Simulation summary

PET-MAD-S 1.6 (machine-learned potential) gives Ag2RaSe4Si [I222, #23] (remark: doubtful: it relaxed to a cell whose proportions differ from the given one's by over 8%) a shear modulus (VRH average) of 14.65 GPa, a modulus of elasticity (Hill average) of 39.44 GPa, a polycrystalline Poisson's ratio ν (Hill average) of 0.346, a polycrystalline P-wave velocity of 3.248 km/s, a transverse acoustic velocity vT in polycrystalline form of 1.576 km/s and an elastic Debye temperature θD of 174.4 K. HSE06+D3 gives CBr4 [I-42m] (at 3 GPa) a calculated smallest valence-to-conduction band gap at the same k-point of 3.959 eV and a hole effective mass mh* harmonically averaged over directions of 1.057 mₑ. DFT (LDA) predicts that HfSe6V2 [C2/m, #12] (remark: doubtful: it includes the strain energy of another functional's geometry) has a formation energy of -0.9 eV/atom. DFT-r2SCAN predicts that guanajuatite (Bi2Se3) (+0.75% strain applied along the [010] axis) has an electron effective mass of 0.32 mₑ. In the lab, unstrained Bi2Se3 (R-3m) shows an electron mass of 0.155 m_e. DFT-r2SCAN predicts that AgNa2Cl3 [P-3m1] (on the lattice of KNa2Cl3) has an elastic stiffness c33 of 33.24 GPa, an elastic stiffness c44 of 3.35 GPa, a polycrystalline Poisson's ratio ν (Hill average) of 0.389, a polycrystalline P-wave velocity of 2.831 km/s, a transverse acoustic velocity vT in polycrystalline form of 1.209 km/s and an elastic Debye temperature θD of 139.7 K. HSE06+D3 gives C18H10Cl2O2Se2 [P21/c] a calculated smallest valence-to-conduction band gap at the same k-point of 1.915 eV. DFT-PBEsol predicts that PdAgSn6 [R-3] (on the lattice of NiAgSn6) has a density of states within about 0.2 eV of the Fermi energy of 0.417 states/eV per atom. WC predicts that CuMn2O4 [Fd-3m, #227] (uudd state) has a calculated E_gap of 0.0 eV. CHGNet 0.3.0 (machine-learned potential) gives Ge2Pd [Cmce, #64] (+4.5% strain applied along the [001] axis) a mean atomic volume of 18 Å^3/atom. BEEF-vdW gives OPoSr2 [P4/nmm, #129] a lowest zone-center optical phonon frequency (negative if imaginary) of 38.52 cm^-1. MS-B86bl gives Ba4AsTe2Br [I4/mmm] a formation energy of -1.8 eV/atom. DFT-PBEsol gives Pt2RuNiSi4 [Pm] a formation energy of -0.7 eV/atom.